Crystal	Symmetry	System	Method	Remark	Surface energy σ [J m-2]
Rh3Si	I4/mcm	(101) surface, 8.6 Å film	hybrid DFT (HSE06)	doubtful: it includes the strain energy of another functional's geometry	2.1